| Formula | Space group | Method | Formation energy from the elements [eV atom⁻¹] | expt. |
|---|---|---|---|---|
| double perovskite Ba2MgTeO6 | - | r2SCAN | -2.52 | - |
| cubic LiPdGa2 | Fm-3m | r2SCAN | -0.52 | - |
| orthorhombic CsPbBr3 | Pnma | HSE06+D3 | -1.44 | - |
| Li3PS4 | I-42m | HSE06+D3 | -1.08 | - |
| trigonal In18Mo2SeO36 | P-3 | HSE06 | -1.55 | - |
| triclinic Bi3PdTa12O36 | P1 | r2SCAN | -2.69 | - |
| InCl3 | C2/m | r2SCAN | -1.40 | formation enthalpy = -128.4 kcal/mol (298 K) |
| orthorhombic Pd5Au3 | Cmmm | r2SCAN | -0.07 | - |
| tetragonal BaLaO | P4/nmm | r2SCAN+rVV10 | -2.03 | - |
| MoCoP2 | P63/mmc | r2SCAN | -0.62 | - |
| tetragonal YPd5Te | P4/mmm | r2SCAN | -0.64 | - |
| monoclinic KCu3Te2 | C2/m | r2SCAN+rVV10 | -0.38 | - |